DFT results

compound, space group, method, theoretical band gap E_g [eV]
LiAlSi2O6, #15, DD-r2SCANH, 9.84